Calculated properties

PBE run on As4SeS5, sheet finished: mixing energy relative to isostructural As₂Se₃ and As₂S₃ sheets = -3.044 meV per atom
PBEsol run on As2Se2S, sheet (remark: doubtful: it includes the strain energy of another functional's geometry) finished: mixing energy relative to isostructural As₂Se₃ and As₂S₃ sheets = -7.121 meV per atom
WC run on ordered As₂Se₁.₅S₁.₅, atomically thin sheet (remark: doubtful: it includes the strain energy of another functional's geometry) finished: mixing energy relative to isostructural As₂Se₃ and As₂S₃ sheets = 2.123 meV per atom